First-principles data

According to r2SCAN, tetragonal Ca2Pt3ZnAl4 (P-4m2, No. 115) has an unscreened free-electron (Drude) plasma energy of 5.06 eV, a lowest principal unscreened plasma frequency of 3.46 eV, a lowest plasmon frequency of 14.11 eV, a −ε_1/ε_2 at 633 nm of 1.0, an α_s (opaque sample) of 28 % and a fraction of daylight transmitted by a 10-nm-thick film of 32 %.
At the r2SCAN+rVV10 level, tetragonal K2Ag2Br5 (P4/mmm, No. 123) shows a volume of 31 Å3/atom.
According to r2SCAN, orthorhombic NiCu3 (Cmmm, No. 65) has a Ni 3d partial density of states at the Fermi level per eV per Ni atom of 0.92 and a Cu 3d partial density of states at the Fermi level per eV per Cu atom of 0.096.
According to r2SCAN+rVV10, monoclinic C10H8IN3NiO (C2/m, No. 12) has a V_zz(Ni) of 7.74 ×10²¹ V/m², an EFG asymmetry parameter η at the Ni site of 0.34, a magnitude of the Ni quadrupole coupling constant of 30.3 MHz, a Ni NQR frequency ν_NQR (highest line) of 15.5 MHz, a V_zz(O) of 8.23 ×10²¹ V/m² and an EFG asymmetry parameter η at the O site of 0.36.
According to r2SCAN+rVV10, C11H15Cl2NO2 (P21) has an average net Bader charge per C atom of 0.18 e, an average net Bader charge per H atom of 0.18 e, an average net Bader charge per O atom of -1.24 e, an average net Bader charge per N atom of -1.13 e and an average net Bader charge per Cl atom of -0.51 e.
According to r2SCAN, monoclinic MgNbF6 (C2/m, No. 12) has an average electron effective mass of 14.00 m_e.
According to r2SCAN, monoclinic MgIn8Sn2 (C2/m, No. 12) has an average volume of magnesium atoms by Bader partitioning of 7.4 Å^3, an average volume of indium atoms by Bader partitioning of 29.9 Å^3 and an average volume of tin atoms by Bader partitioning of 33.5 Å^3.
At the HSE06 level, tetragonal KLiTe (P4/nmm, No. 129) shows a calculated smallest valence-to-conduction band separation at the same k-point of 3.37 eV, a calculated band gap including spin-orbit coupling of 3.10 eV and a calculated lowest direct bandgap including spin-orbit interaction of 3.10 eV.